Calculated properties

| Compound | Space group | System | Method | Result |
|---|---|---|---|---|
| orthorhombic perovskite BaPuO₃ | - | (1 0 0) surface, 2 O termination above BaO | r²SCAN | local magnetic moment of the topmost Pu atoms 3.34 μ_B |
| FeNi | No. 12 | (2 0 1̄) surface, Fe termination above Ni | r²SCAN | mean of the two principal surface stresses (tension positive) 0.8 N/m |
| delafossite LaCuO2 | R-3m | (02-21) surface, ending in half a plane of La over O, from the bulk band edges | r²SCAN | VBM depth below vacuum 3.46 eV |
| Y₂Mo₂C₃ | No. 12 | (0 0 1) surface, Mo termination above C | r²SCAN | mean of the two principal surface stresses (tension positive) 0.2 N/m |
| ordered BeGeAs₀.₅P₁.₅ | No. 5 | Al incorporated on the Ge sublattice (Al_{Ge}), at the defect's most favorable μ limit | r2SCAN with HSE06 band edges | defect formation energy at mid-gap 0.11 eV |
| ordered BaSe₀.₅S₀.₅ | No. 166 | Eu incorporated on the Ba sublattice (Eu_{Ba}) | r2SCAN+rVV10 with HSE06 band edges | no. of unpaired electrons for defect charge +1 6; no. of unpaired electrons for defect charge 0 7 |
| Ag₃MgF₆ | No. 14 | (0 0 1) surface, F termination above Ag, from the bulk band edges | r²SCAN | CBM depth below vacuum 6.92 eV |
| Hf2Ni3Si4 | Cmce | (001) surface, ending in Ni over Si and, on the other side, ending in Si over Hf | r²SCAN | average surface formation energy 2.20 J/m^2; half the trace of the mean surface stress tensor (tensile positive) 1.4 N/m |